Calculations on the (11-20) facet of barium disilicide (BaSi$_2$) [P6/mmm] (8.1 Å thick film) with PET-OMAD-S (machine-learned potential) yield a surface energy of 0.47 J/m2.
With r2SCAN+D3(BJ), we obtain for a two-dimensional (2D) nanosheet of InGa$_2$Se$_3$ [Cm] (number of layers: 2) a cleavage energy of 0.27 J/m2.
Calculations on an O$_\text{i}^{0}$ center in rhombohedral lithium niobate [R3c] (40 atoms per supercell) with PBEsol yield a largest shift of a host atom of 0.770 Å.
With PBE0@PBE, we obtain for the (11-20) facet of GaAlSb$_2$ [P3m1] (6.6 Å thick film) a theoretical smallest direct gap of 2.139 eV.
In experiments on SiO2 (amorphous), the electron affinity is 0.9 eV (300 K, approximate). Calculations on the (0001) facet of low quartz (silica) (9.1 Å thick film) with LDA yield an electron affinity of 4.98 eV.
In the lab, GaAs (phase not stated) shows an ionisation energy of 5.47 eV (photothreshold). With PBE+D3, we obtain for the (11-20) surface of wurtzite GaAs [P63mc] (8.0 Å film) an ionization energy of 5.03 eV.
With PBE, we obtain for a Hf$_\text{Ti}^{0}$ center in HfTiN [Pmn2$_1$] (24 atoms per supercell) a density of states within about 0.4 eV of the Fermi level of 0.486 states/eV per atom.
Calculations on In$_6$Ga$_2$As$_7$N [Pm] with PBEsol yield a volume of 24.9 Å³/atom.
With r2SCAN+D3(BJ), we obtain for Ba$_4$SnPbO$_8$ [Cmmm] a mean electron mass of 0.48 m_e.
With B3LYP, we obtain for the (010) facet of barium zinc fluoride (BaZnF$_4$) [Cmc2$_1$] (21.8 Å thick film) a theoretical band gap of 7.23 eV.
With PBE, we obtain for AuCuSb$_2$ [P-3m1] a lowest optical phonon at the zone centre (negative if imaginary) of 66.99 cm⁻¹.
Calculations on a sheet of CrBr3 with HSEsol yield a theoretical band gap of 3.22 eV.
Calculations on a Sc$_\text{La}$ center (site 2 of 2) in C-type lanthanum oxide (substitution level 1/16) with r2SCAN yield a lattice constant a of 11.27 Å, a mean distance from the doped site to its 6 nearest neighbours of 2.212 Å and a change in volume per atom of -2.432 %.
With WC, we obtain for a (110) film of MgRh (about 11 Å thick, with Ni for the outermost Rh) (remark: doubtful) a density of states within about 0.2 eV of the Fermi level of 0.569 states/eV per atom.
Calculations on a P$_\text{Ge}$ center in Si$_2$CGe [Pmc2$_1$] (with 25% phosphorus) with vdW-DF-cx yield a density of states within about 0.4 eV of the Fermi level of 0.173 states/eV per atom.
Calculations on GaSbSe2Te [R3m] with PBE+D3 yield a theoretical band gap of 0.00 eV.